Computed values

Mn1 Ru1 Si2 (space group P2_1) was studied in PBEsol+DMFT, where its largest persistent d-electron local moment in the paramagnet equals 1.207 μB, its largest instantaneous d-shell moment m_inst equals 2.219 μB and its quasiparticle mass enhancement factor m*/m_b equals 2.178.
Co1 Mn2 O4 S2 (space group Cm) was studied in DFT-LDA, where its density of states N(E) averaged over approximately E_F ± 0.2 eV equals 0.418 states/eV per atom and its largest local spin magnetic moment μ_spin equals 2.651 μB.